{"formula": "La4Pt3Si", "sg": "Pmn21", "xc": "r2SCAN", "crystallographic density Dx [g/cm³]": 9.47, "energy above the convex hull of competing phases [meV/atom]": 34, "cohesion energy [eV per atom]": 5.80, "D(EF) [per eV per atom]": 0.58}
{"formula": "Ba2BiSbI2", "sg": "P-4m2", "xc": "r²SCAN+rVV10", "magnetic moment per atom [μ_B/atom]": 0.00}